First-principles data

r2SCAN+rVV10 gives a T-phase (P42/nmc) HfO2 (101) film with 6 layers of metal ions and vacuum on both sides (indexed on a 3.6 × 3.6 × 5.2 Å cell, bare, doped with 1 Ta for Hf and 1 N for O per 45 Å² cell, dopants in the second cation layer) (remark: this method missed its lab check; includes the doped film's leaving its phase; the doped film is only metastable with the dopants in the middle) a segregation energy from the film's middle (negative if favorable) of -0.989 eV per Ta.